First-principles data

| formula | space group | system | theory | result |
|---|---|---|---|---|
| Ba2InSbSe5 | Cmc21 | - | the study of doping limits (r²SCAN+rVV10, against HSE06's band edges) | n-type Fermi-level pinning position below the conduction band edge 0.36 eV |
| Be3Ge2SiAs6 | I-42d | - | r²SCAN+rVV10 | net spin moment 0.00 μ_B/atom |
| Sc4Zr2Ti3Al19 | P4/mmm | (113) surface | r²SCAN+rVV10 | surface energy σ 1.81 J/m2 |
| BaSrAu4O8 | I-4 | - | r2SCAN | volume per atom 14.7 A^3/atom |